According to r2SCAN+rVV10, Rb3FeSe4 (space group No. 5) has a me* (DOS) of 2.9 mₑ, a Nc at 300 K of 1.3e+20 per cm³, an energy distance to the next-lowest conduction band with the same spin orientation of 0.04 eV, an effective hole mass of 3.1 mₑ, a valence-band density-of-states effective mass of 3.9 mₑ and an effective density of states in the valence band at 300 K of 1.9e+20 per cm³. According to r2SCAN with spin–orbit coupling, NbMnFeSn (space group No. 216) has a μ_orb of Mn (spins ∥ c) of 0.025 μB, a μ_orb of Fe (spins ∥ c) of 0.061 μB, a Mn orbital magnetic moment (spin quantization axis along a) of 0.017 μB and a Fe orbital magnetic moment (spin quantization axis along a) of 0.053 μB. At the r2SCAN with HSE06 band edges level, Nb on As's site in NbO(AsO4) (space group P4/n) (in the growth that favours it most) shows an energy of defect formation with the Fermi level at the gap centre of 0.63 eV. According to r2SCAN meta-GGA, the 193Ir Mössbauer spectrum of IrPSe (space group No. 31) has an iridium quadrupole splitting Δ of 0.85 mm/s, a principal EFG component Vzz at the Ir site of 5.36 ×10²¹ V/m² and an EFG asymmetry parameter η at the Ir site of 0.42. According to r2SCAN meta-GGA, PuNF (space group No. 129) has a magnetic polarization J of 1.10 T. At the r2SCAN meta-GGA level, a neutral Sn vacancy in Y3PtIn3Sn2 (space group P-62m) (Sn-rich) (remark: ends as Pt on Sn's site, 4.9 Å from a vacancy of Pt) shows a change in net magnetic moment of 0.0 μB. According to r2SCAN meta-GGA, Ba6Rh2PtAu (space group No. 146) has a principal EFG component Vzz at the Pt site of -7.72 ×10²¹ V/m², an EFG asymmetry parameter η at the Pt site of 0.00, a principal EFG component Vzz at the Au site of -11.8 ×10²¹ V/m², an EFG asymmetry parameter η at the Au site of 0.00, an Au quadrupolar coupling constant CQ (absolute value) of 156 MHz and a position of the highest-frequency peak in the gold NQR spectrum of 78.2 MHz. According to r2SCAN with HSE06 band edges, a MgIn/AlN(000-1) Schottky junction (remark: this method failed its lab check) has an Ec − EF at the interface of 1.70 eV. At the r2SCAN meta-GGA level, the 193Ir Mössbauer spectrum of Nb2NiIr (space group No. 123) shows an iridium quadrupole splitting Δ of -0.68 mm/s, a principal EFG component Vzz at the Ir site of -4.40 ×10²¹ V/m² and an EFG asymmetry parameter η at the Ir site of 0.00. At the r2SCAN meta-GGA level, the 197Au Mössbauer spectrum of Ba2Au2In3 (space group No. 12) shows a gold quadrupole splitting Δ of 1.74 mm/s, a principal EFG component Vzz at the Au site of 16.2 ×10²¹ V/m² and an EFG asymmetry parameter η at the Au site of 0.28. According to r2SCAN with HSE06 band edges, a Fe atom occupying a Sc lattice site in double perovskite Ca2ScSbO6 (optimal growth conditions for forming the defect) (remark: further charges may be stable) has an energy of defect formation with the Fermi level at the gap centre of 0.09 eV. At the HSE06 hybrid DFT level, Cs8Au3I4 (space group No. 12) shows a theoretical minimum direct energy gap of 0.57 eV and a theoretical fundamental gap including spin–orbit effects of 0.39 eV.